We ran PBE+D3(BJ) on a 2D slab of MoTaS4 in Cm (1 layer) and found that its work function is 6.0 eV.